First-principles data

Crystal & Symmetry & System & Functional & Remark & Result \\
\hline
Zr2GeSiO8 & I-4 & - & PW91 & doubtful: it includes the strain energy of another functional's geometry & formation energy -2.82 eV atom⁻¹ \\
aluminum niobate (AlNbO$_4$) & No. 65 & +2% biaxial strain in the (001) plane & DFT (PBE) & - & lowest q = 0 optical phonon frequency ν$_{opt}$ (minus sign if imaginary) -83.38 cm^-1; average ε$_∞$ 5.206; directionally averaged long-wavelength refractive index 2.282 \\
CsBrF & No. 139 & +1.5% biaxial strain in the (001) plane, other dimensions held & DFT (PBEsol) & - & mean distance to the closest neighbouring atom 2.571 Å; shortest bond length from F to its first coordination sphere 2.418 Å; longest F bond length in the first coordination shell 2.418 Å \\
barium tritelluride (BaTe$_3$) & No. 113 & - & r2SCAN meta-GGA & doubtful: it includes the strain energy of another functional's geometry & formation energy -1.02 eV atom⁻¹ \\